Computed values

Task: estimate the r2SCAN+rVV10 result for Cs2LiScCl6 (space group R-3m).
Answer: formation energy -2.47 eV per atom

Q: What does DFT-r2SCAN give for CuAsP (space group P21/c)?
A: The electronic permittivity is 16.1, the ionic permittivity is 0.40, the refractive index is 4.01, the birefringence is 0.225, the reflectance below the gap is 0.361 and the electronic polarisability is 10.6 Å³ per formula unit.